## LaCu2Pt3 in Cmmm
GGA-PBEsol results
remark: without LO-TO splitting
maximum zone-center phonon frequency (no LO-TO splitting): 250 cm⁻¹

## Sn3TiS2Se3 in P3m1
rVV10 results
remark: without LO-TO splitting
maximum zone-center phonon frequency (no LO-TO splitting): 310 cm⁻¹

## KSbS$_2$ in #15, -0.75% [010] uniaxial strain
GGA-PBEsol results
remark: without LO-TO splitting
maximum zone-center phonon frequency (no LO-TO splitting): 320 cm⁻¹

## cubic Laves phase TiCo$_2$
GGA-PBEsol results
remark: without LO-TO splitting
maximum zone-center phonon frequency (no LO-TO splitting): 393 cm⁻¹